crystal  symmetry  system  functional  result
cadmium orthostannate  Pbam  selenium incorporated on the cadmium sublattice, substituted fraction x = 1/8  HSE06  ΔE_sub 3.8 eV
CaAuZnGa2  Imm2  neutral Ga vacancy (5-fold site), 25-atom cell, from the pure elements  SevenNet-l3i5 (machine-learned potential)  ΔEf 0.8 eV